Hf2SSe3 in Pmn21, 2D form, 3L by HISS (remark: doubtful) → electron affinity χ 4.89 eV
Al4Zr2C5 in R-3m, La_Zr center, on 1 of 8 sublattice sites by DFT-HSE06 → density of states within about 0.4 eV of the Fermi energy 0.136 states/eV per atom
FePtNi6 in P-6m2 by PET-OMat-S (machine-learned potential) → single-crystal elastic constant C44 58.26 GPa, Poisson's ratio from the Hill-averaged bulk and shear moduli 0.318, polycrystalline longitudinal sound velocity 5.197 km s⁻¹, transverse sound velocity v_t of the polycrystalline aggregate 2.683 km s⁻¹, θ_D from elastic constants 394.9 K
Hf2Ni12P7 in P-6, Ti_Hf center (15-fold site), on 1 of 4 sublattice sites by r²SCAN+SOC → density of states within about 0.4 eV of the Fermi energy 0.461 states/eV per atom